DFT results

Within PET-MAD-S 1.6 (machine-learned potential), AuAlSb4O12 in P2/m, no. 10 ((010) biaxial strain, ε_∥ = +1.6%, ε_⊥ = 0) is found to have a strain-induced change in total energy of 5.269 meV/atom and an average in-plane stress (tensile positive) of 4.253 GPa.
GeSc2Se2Te2 in I-4m2 (+1% uniaxial strain along [100]) was studied in PET-OMAD-S (machine-learned potential), where its strain-induced change in total energy equals 1.041 meV/atom and its uniaxial normal stress (compression negative) equals 1.287 GPa.
Within HSE06, Ta2O5 in Pmmn, no. 59 ((001) biaxial strain, ε_∥ = +2.25%, ε_⊥ = 0) (remark: doubtful: it includes the strain energy of another functional's geometry) is found to have a strain-induced change in total energy of 25.83 meV/atom.
Ba3ZrTi2O9 in P4mm (+2.4% uniaxial strain along [100]) was studied in PBEsol, where its strain-induced change in total energy equals 5.263 meV/atom and its uniaxial normal stress (compression negative) equals 5.501 GPa.
Within PBE, high-temperature clinoenstatite (MgSiO3) (+1% equibiaxial strain in (010)) is found to have a strain-induced change in total energy of 1.334 meV/atom and an average in-plane stress (tensile positive) of 2.294 GPa.
Within PET-OMat-S+D3(BJ) (machine-learned potential), InGaAs2 in P3m1, no. 156 (-0.75% equibiaxial strain in (11-20)) is found to have a strain-induced change in total energy of 0.925 meV/atom and an average in-plane stress (tensile positive) of -0.805 GPa.
TiReGe in P-62m, no. 189 (ε_[11-20] = -1%, uniaxial) was studied in SevenNet-0 (machine-learned potential), where its strain-induced change in total energy equals 0.493 meV/atom and its uniaxial normal stress (compression negative) equals -1.095 GPa.
Within SevenNet-l3i5 (machine-learned potential), Hf2ZrTiO8 in P2 (+0.8% uniaxial strain along [001]) is found to have a strain-induced change in total energy of 0.241 meV/atom and a uniaxial normal stress (compression negative) of 0.712 GPa.
Within PET-OMat-S (machine-learned potential), ScPb2TaO6 in Amm2, no. 38 (+2% equibiaxial strain in (001)) is found to have a strain-induced change in total energy of 8.321 meV/atom and an average in-plane stress (tensile positive) of 4.556 GPa.
MgHfSi2O7 in C2, no. 5 (+1.2% equibiaxial strain in (010)) was studied in r2SCAN+D3(BJ)-ATM, where its strain-induced change in total energy equals 2.758 meV/atom and its average in-plane stress (tensile positive) equals 3.178 GPa.
Within PET-MAD-S 1.6 (machine-learned potential), antiperovskite Sc3InN in Pm-3m (-4.5% biaxial strain in the (001) plane, other dimensions held) is found to have a strain-induced change in total energy of 62.59 meV/atom and an average in-plane stress (tensile positive) of -14.79 GPa.
Ti3Co3GeSi2 in P-6, no. 174 (ε_[1-100] = +1.2%, uniaxial) was studied in PET-OMat-S (machine-learned potential), where its strain-induced change in total energy equals 1.073 meV/atom and its uniaxial normal stress (compression negative) equals 2.221 GPa.